DFT results

Formula; Space group; Case; Theory; Result
Li2BeSiTe4; P1; +1.5% biaxial strain in the (001) plane; DFT-PBEsol; "maximum distance from Be to its first-shell neighbors 2.452 Å; relative change in the (001) interplanar spacing -1.328 %"
BeHg₃SeTe₃; Amm2; -; DFT-r2SCAN; maximum distance from Be to its first-shell neighbors 2.574 Å